formula	space group	case	functional	remark	result
TiSi	Pnma	0.2 at.% excess Ti	r²SCAN + dilute-defect thermodynamics	this method missed its lab check on diffusion in compounds	apparent activation energy of b-axis diffusion at 300 °C, Si vacancy mechanism, formation plus migration 1.48 eV; apparent activation energy of b-axis diffusion at 300 °C, Ti vacancy mechanism, formation plus migration 6.99 eV; effective activation energy for divacancy-mediated diffusion along the b axis at 300 °C (formation + migration) 5.15 eV; effective Arrhenius activation energy at 300 °C for interstitial diffusion of Si along [010], defect formation included 7.57 eV
yttrium monosilicide (YSi)	#63	0.2 atomic percent excess silicon	r²SCAN + dilute-defect thermodynamics	this method missed its lab check on diffusion in compounds	Q$_{eff}$ (Si vacancy, ∥ c, 300 °C), formation plus migration 4.39 eV; Q$_{eff}$ (Y vacancy, ∥ c, 300 °C), formation plus migration 2.87 eV; apparent c-axis diffusion activation energy at 300 °C, Y antisite–vacancy complex mechanism, formation plus migration 11.83 eV; Q$_{eff}$ (Y interstitial, ∥ c, 300 °C), formation plus migration 9.17 eV